First-principles data

According to MS1, Zr4SeS (space group C2/m) (remark: doubtful: it includes the strain energy of another functional's geometry) has an alloy formation enthalpy from the P63/mmc parent compounds Zr₂S and Zr₂Se of 9.879 meV/atom.